DFT results

Calculations on NiCo$_{2}$O$_{4}$ [I4$_{1}$/amd] with vdW-DF yield a mean density of states in a window of roughly ±0.4 eV centred on E$_{F}$ of 0.566 states/eV per atom, an electron spin polarization in an energy window around E$_{F}$ of -63.09 % and a highest spin moment of any atom of 1.314 Bohr magnetons. With rev-vdW-DF2, we obtain for the Hf$_\text{In}$ defect (6-fold site) in In$_{3}$Se$_{4}$ [R$\bar{3}$m] (1 out of 12) a mean density of states in a window of roughly ±0.4 eV centred on E$_{F}$ of 0.337 states/eV per atom.